At the r2SCAN+rVV10 level, a parallel-plate capacitor of wurtzite-type Al<sub>0.67</sub>Sc<sub>0.33</sub>N(0001) with both Al(111) plates grounded (8 cation planes thick, ordered alloy with zigzag chains of the rarer cation, fcc Al strained to fit the film, abrupt single-domain model, polarized from bottom to top, with one N vacancy in the layer of cation plane 4 from the bottom, one per 55 Å², neutral cell) (remark: not checked against measurements; an electrode reconstructed) shows a relaxed d<sub>min</sub>(vac–Sc) of 2.09 Å, a relaxed d<sub>min</sub>(vac–N) of 2.92 Å and a relaxed d<sub>min</sub>(vac–Al) of 1.89 Å.